Simulation summary

Q: What does PBE+D3 give for an atomically thin sheet of rhombohedral Bi$_2$Se$_3$ (layer number N = 1)?
A: The electron affinity is 4.99 eV.

Q: What does HSE06@PBE give for the (100) surface of orthorhombic ZnSiN2 (Pna21) (5.2 Å film)?
A: The calculated band gap is 3.63 eV.

Task: estimate the r²SCAN result for an Al$_2$PAs(110) slab (Pmn2$_1$) (6.8 Å thick film).
Answer: surface energy 0.81 J/m2

Q: What does PBEsol give for an InScY$_2$N$_4$(11$\bar{2}$0) slab (R$\bar{3}$m) (5.0 Å thick film)?
A: The electron affinity is 3.07 eV.